Calculations on In on the Al site in tetragonal MgAl2Se4 [P-42m] (site fraction 1/8) with HSE06 hybrid DFT yield an a of 5.501 Å, a unit-cell edge length c of 5.963 Å, a ⟨dNN⟩ (dopant site, 4-fold coordination) of 2.601 Å and a change in cell volume per atom of 1.601 %.
With r2SCAN meta-GGA, we obtain for rhombohedral Sc8C3Se3O [R-3m] an a of 6.890 Å and a unit-cell edge length c of 18.13 Å.
With r2SCAN meta-GGA, we obtain for P substituting for As (next to 6 Hf) in Hf3ZrBi2As2 [P3m1] (1 in 8) an a of 3.935 Å, a unit-cell edge length c of 13.40 Å, a ⟨dNN⟩ (dopant site, 6-fold coordination) of 2.545 Å and a change in cell volume per atom of -0.599 %.
Calculations on cubic IrCo7 [Fm-3m] with r2SCAN meta-GGA yield an a of 7.168 Å.